DFT results

Within LAK on r2SCAN geometries, a Ga atom (bonded to 5 O at 1.81 to 2.14 Å) in amorphous InGaZnO4 (cooled at 270 K/ps) (defect-free, quenched sample 5) (remark: such values missed their lab check; a learned potential made the glass) is found to have a ⁷¹Ga C_Q of -24.7 MHz.